Calculations on hexagonal β-CCuNS (+1.12% shear strain between [0001] and [11-20]) with DFT-PBEsol yield an electron band mass of 0.77 m₀.
With DFT-PBEsol, we obtain for Ta4RhAl in I422 (remark: without LO-TO splitting) an ω_max(Γ) of 438 cm-1.
With PBEsol+DMFT, we obtain for CoTa2 in I4/mcm, No. 140 a largest lasting magnetic moment of any d shell in the paramagnetic regime of 0.089 μB, a maximum short-time (τ = 0) d-shell moment of 1.435 μB and a quasiparticle mass enhancement of 1.077.
With MS0, we obtain for Hg2Se5SnZn2 in R3m, No. 160 (remark: doubtful: it includes the strain energy of another functional's geometry) a formation energy of -0.34 eV per atom.
Calculations on Fe6NiPtN2 in P4/mmm (P4/mmm order with 67% unlike pairs) with DFT-PBEsol yield a density of states within about 0.4 eV of the Fermi energy of 1.007 states/eV per atom, a spin polarization near the Fermi level of -47.14 %, a highest spin moment of any atom of 2.366 μB and an energy per atom referenced to the Fm-3m atomic arrangement of -1.814 meV per atom.
Calculations on O6PdSb2Sr in R3, No. 146 with DFT-r2SCAN yield a hole conductivity effective mass (directional harmonic mean) of 4.516 m₀.
With GAM, we obtain for CoMo4Nb in F-43m, No. 216 (on the lattice of NbFe4Co) a density of states within about 0.2 eV of the Fermi energy of 1.071 states/eV per atom.
Calculations on GaRh3 in Fm-3m, No. 225 with OFR2 yield a mean atomic volume of 13.9 Å3/atom.
With TASK, we obtain for Al2C2N3V3 in R3m, No. 160 a density of states within about 0.2 eV of the Fermi energy of 0.363 states/eV per atom.
Calculations on Ti3Ag3Au in Cmmm (-2.4% biaxial strain in the (010) plane) with PBEsol+DMFT yield a largest lasting magnetic moment of any d shell in the paramagnetic regime of 0.577 μB, a maximum short-time (τ = 0) d-shell moment of 1.753 μB and a quasiparticle mass enhancement of 1.480.
Calculations on Pb11SiSn2 in R3m, No. 160 with PET-MAD-S 1.6 (machine-learned potential) (remark: without LO-TO splitting) yield an ω_max(Γ) of 269 cm-1.
Calculations on Bi2Sb2Sc2Te9 in Cm, No. 8 with optPBE-vdW yield a calculated energy gap of 0.60 eV.